compound	symmetry	case	functional	result
α-GeSe	Pnma, orthorhombic	H interstitial defect	DD-RSH-CAM	nearest-neighbour distance dNN of H (neighbour: Ge), charge +1 1.52 Å; nearest-neighbour distance dNN of H (neighbour: Ge), charge -1 1.75 Å
diamond-cubic Ge	Fd-3m	H on Ge's site	HSE06 hybrid DFT	nearest-neighbour distance dNN of H (neighbour: Ge), charge -3 1.53 Å; off-center displacement of H (charge state -3) 1.16 Å
rhombohedral GeTe	-	Te-site H	r²SCAN+rVV10	nearest-neighbour distance dNN of H (neighbour: Ge), charge +1 1.61 Å; off-center displacement of H (charge state +1) 1.13 Å; nearest-neighbour distance dNN of H (neighbour: Ge), charge -1 1.74 Å; off-center displacement of H (charge state -1) 1.29 Å
rutile GeO₂	P4₂/mnm, tetragonal	O-site H	r2SCAN meta-GGA	nearest-neighbour distance dNN of H (neighbour: Ge), charge +1 1.84 Å; off-center displacement of H (charge state +1) 0.13 Å